First-principles data

Ag5CoAl4 [P4/mmm, No. 123], on the lattice of Ir5CoAl4 / GGA-PBEsol / magnetic moment per atom: 0.12 μB per atom
NbAu2Co [P4/mmm, No. 123] / LDA / magnetic moment per atom: 0.32 μB per atom
Fe3In [P63/mmc], spins up-up-down / LDA (VWN) / magnetic moment per atom: 0.34 μB per atom
CmCl3 [P63/m], +3.6% shear strain between [11-20] and [1-100] / mTASK / magnetic moment per atom: 1.75 μB per atom
YTiCl6 [Fm-3m, No. 225] / SCAN+rVV10 / magnetic moment per atom: 0.12 μB per atom
Mn2Co5Pt [P4mm, No. 99] / r²SCAN (remark: doubtful: it relaxed to a cell whose proportions differ from the given one's by over 8%) / magnetic moment per atom: 2.14 μB per atom
Ni3Fe [Pmmm] / WC / magnetic moment per atom: 1.12 μB per atom [measured: Fe0.25Ni0.75 (Pm-3m): saturation moment per atom = 1.22 μB (single crystal, 300 K, atomically ordered, volume magnetization)]
Mn4FePtNi4 [P4/m, No. 83] / r2SCAN+rVV10 / magnetic moment per atom: 2.22 μB per atom
Zr2Fe8SiGe3 [Amm2, No. 38], spins alternating (100) planes / HISS / magnetic moment per atom: 0.00 μB per atom
DyGaH4F2 [I4/mmm, No. 139] / GGA-PBEsol / magnetic moment per atom: 0.61 μB per atom
Co3Pt2 [P-3m1, No. 164] / GGA-PBEsol (remark: doubtful) / magnetic moment per atom: 1.08 μB per atom
LaCu2O4 [I41/a, No. 88] / vdW-DF-cx+U / magnetic moment per atom: 0.10 μB per atom
SnCu3O4 [Pc] / r²SCAN / magnetic moment per atom: 0.14 μB per atom
TlAgMnSnI6 [R3, No. 146] / LDA / magnetic moment per atom: 0.50 μB per atom
Mn5In [Cmmm, No. 65] / GGA-PBEsol / magnetic moment per atom: 0.55 μB per atom
MnCo5Ga4 [P4/mmm, No. 123] / HSEsol / magnetic moment per atom: 0.84 μB per atom
Ce2PdIn8 [P4/mmm, No. 123], +3% uniaxial strain along [100], other dimensions held / r²SCAN / magnetic moment per atom: 0.19 μB per atom
RbCaVI2Cl4 [C2, No. 5], spins alternating (001) planes / GGA-PBEsol / magnetic moment per atom: 0.00 μB per atom
CuSn3O4 [I4mm, No. 107] / rVV10 (remark: not the ground state) / magnetic moment per atom: 0.08 μB per atom
MnAu4Mg3 [I4/mmm] / r²SCAN / magnetic moment per atom: 0.53 μB per atom
TaWMo2Co12 [P-6m2, No. 187] / optPBE-vdW / magnetic moment per atom: 0.21 μB per atom
MnFe3Al2 [P-3m1, No. 164] / GGA-PBEsol (remark: doubtful) / magnetic moment per atom: 0.21 μB per atom
La2Mn3ZnGe4 [P-4m2, No. 115] / BEEF-vdW / magnetic moment per atom: 0.74 μB per atom
CuSnO2 [C2/m], -4.5% biaxial strain in the (010) plane / HSE06+D3(BJ) / magnetic moment per atom: 0.00 μB per atom